| Compound | Space group | System | Functional | Mean outward shift of the defect site's first shell of neighbours [Å] | Largest shift of a host atom [Å] |
|---|---|---|---|---|---|
| Li5SbO5 | C2/m | neutral V_O (site 2 of 3), 33-site supercell | PBE | 0.032 | 0.181 |
| ordered In0.75Ga0.25Se | P3m1 | neutral V_In (site 3 of 3), 32-site supercell | PBE+D3(BJ) | -0.771 | 1.337 |